## KGaCr₂O₈ [C2/m, No. 12], neutral V(O) defect (site 1 of 3), 36-atom supercell, referenced to the pure elements
HSE06 results
remark: doubtful: it includes the strain energy of another functional's geometry
formation enthalpy: 2.56 eV

## Cu₂HgSiS₂Se₂ [C2, No. 5], B(Si) defect, sublattice concentration 1/4
LDA results
remark: doubtful: it includes the strain energy of another functional's geometry
substitutional energy: 1.07 eV

## GdTaO4 [P2/c], Hf substituting for Ta, 12.5% Hf
PBEsol results
unit-cell edge length a: 5.157 angstrom
lattice parameter b: 5.465 angstrom
unit-cell parameter c: 5.338 angstrom
average bond length at the dopant site (6 nearest neighbors): 2.095 angstrom
relative variation of the volume per atom: 0.188 %

## Ag₂HgSiSSe₃ [Cm, No. 8]
LDA results
computed E_LUMO − E_HOMO: 0.099 eV

## ordered CoSi₀.₇₅Ge₀.₂₅ [Cm, No. 8]
LDA results
remark: doubtful: it includes the strain energy of another functional's geometry
ΔH_f: -0.54 eV per atom

## ordered Ca₂Sn₀.₅Ge₀.₅Te₃ [C2/m, No. 12]
LDA results
cell volume per atom: 29.8 Å^3/atom

## Nb₂In₅, (100)-oriented slab, thickness ~10 Å, Al replacing the outermost In atoms
PBEsol results
computed E_gap: 0.00 eV

## MgCd₅STe₅ [P3m1, No. 156], Cl(S) defect, sublattice concentration 1/4
r²SCAN results
unit-cell edge length a: 4.574 angstrom
unit-cell parameter c: 22.24 angstrom
relative variation of the volume per atom: 1.673 %

## HgZn4Se2Te3 [R3m], (11-20) surface, 6.3 Å film
HISS results
E_vac − E_CBM: 3.46 eV

## CdMg₅Te₆ [Cm, No. 8]
PBEsol results
cell volume per atom: 33.6 Å^3/atom

## BaPb₃ [R3̄m, No. 166]
LDA results
density of states N(E) averaged over approximately E_F ± 0.4 eV: 0.513 states/eV per atom

## LaRhNiP₂ [P4/nmm, No. 129]
HISS results
density of states N(E) averaged over approximately E_F ± 0.2 eV: 0.217 states/eV per atom